GaI2 (C2), Br substituting for I (site 2 of 2), 1 in 16; PET-OMAD-S (machine-learned potential); substitutional energy -0.4 eV
AuAg4Al (Cmmm); PET-OMat-S (machine-learned potential); arithmetic mean of the Voigt and Reuss shear moduli 22.74 GPa; modulus of elasticity (Hill average) 63.39 GPa; Hill-averaged Poisson ratio 0.394; polycrystalline longitudinal elastic wave velocity v_l 3.525 km s⁻¹; aggregate shear-wave velocity V_S 1.473 km s⁻¹; θ_D from elastic constants 191.8 K
tetragonal Zr4CoGa (No. 124); r²SCAN; lattice parameter a 6.544 Å; cell parameter along the c axis 5.455 Å
tetragonal PtPdAgGa (No. 99), Zn dopant on a Pt site, with 25% zinc; WC; electronic density of states near the Fermi level (within about 0.4 eV) 0.328 states/eV per atom
monoclinic RhPoBr (No. 12); optB88-vdW (remark: without LO-TO splitting); highest phonon wavenumber at q = 0 (without LO–TO splitting) 199 1/cm
trigonal Ag2CrO2 (No. 164); MS-B86bl; electronic density of states near the Fermi level (within about 0.2 eV) 0.353 states/eV per atom; DOS spin polarization near E_F 84.51 %; maximum spin magnetic moment on a single atom 2.695 μB
hexagonal Pd2AgZn6(10-10) (No. 189), d_slab = 19.2 Å; r²SCAN; average nearest-neighbour interatomic distance 2.610 Å; vertical distance between the film's topmost and bottommost nuclei 17.64 Å; minimum distance between any two atoms 2.537 Å
tetragonal ZrAl2Si (No. 139); r²SCAN+rVV10; electronic density of states near the Fermi level (within about 0.2 eV) 0.391 states/eV per atom; ⟨v_F⟩ 5.509 10⁵ m/s